{"compound": "clean Ru(0001) surface", "system": "surface Ru atom (bonded to 9 Ru, and to C of the adsorbate; 0.1 Å above the adsorbate-free surface's top heavy atom; one of 2 alike) beside reacted RuCpEt(CO)2 (split into C8H10ORu (on Ru) and CO (on Ru)), surface concentration Γ = 0.99 nm⁻²", "method": "r2SCAN ΔSCF on r2SCAN+rVV10 geometries", "remark": "its lab check passed, but had no case like this; other products may be lower", "ruthenium 3d5/2 electron binding energy below the Fermi level after calibration against a single experimental peak [eV]": 279.58, "XPS chemical shift of Ru 3d5/2 from the substrate component [eV]": -0.41, "initial-state contribution to the Ru 3d5/2 core-level shift relative to the substrate peak [eV]": -0.37, "core-hole screening contribution to the Ru 3d5/2 BE shift relative to the substrate signal [eV]": -0.04}
{"compound": "bare RuAl(110)", "system": "surface Ru atom (bonded to 6 Al and 4 Ru, and to N of the adsorbate; 0.3 Å above the adsorbate-free surface's top heavy atom; one of 2 alike) beside intact adsorbed ZrCp(NMe2)3, coverage 1.00 per nm²", "method": "r2SCAN ΔSCF on r2SCAN+rVV10 geometries", "remark": "its lab check passed, but had no case like this; its calibration, in a metal, may not carry over", "ruthenium 3d5/2 electron binding energy below the Fermi level after calibration against a single experimental peak [eV]": 278.97}